Calculated properties

1. reaction Ru(PhEt)(chd)* → Ru(cyclo[C(CHCH3)CHCHCHCHCH])(chd)* + H* on Ru(0001) precovered with 10.1 H per nm², 1.59 nm² cell, PhEt: ethylbenzene, chd: 1,3-cyclohexadiene: rev-vdW-DF2 (remark: this method missed its lab check on clean surfaces' barriers; the search may have missed a lower arrangement of the layer) forward barrier E_a,fwd, referenced to the adsorbed reactant 0.33 eV, coverage-induced shift of the transition-state energy from its clean-surface value, both relative to the gas phase 0.41 eV
2. the reaction CH3C(O)CHCCH2* → CH3C(O)CHCCH* + H* on Mo(321): RPBE//rev-vdW-DF2 forward barrier E_a,fwd, referenced to the adsorbed reactant 0.28 eV, transition-state energy referenced to the vapor-phase reactant -2.62 eV